Calculated properties

| formula | space group | system | functional | remark | DFT-RPBE energy of side-by-side N$_{2}$ dissociation products [eV] |
|---|---|---|---|---|---|
| Mn$_{2}$Fe$_{7}$Si$_{3}$ | No. 2 | (010) slab | RPBE | on the MnFe side of (010), next to Fe and Mn | -1.12 |